According to effective-mass theory with HSE06 parameters and dopant level, GaP with 1.2×10¹⁶ cm⁻³ Mg at +0.43% strain has an E_bind of 45.3 meV and a r.m.s. radius of 2.49 nm.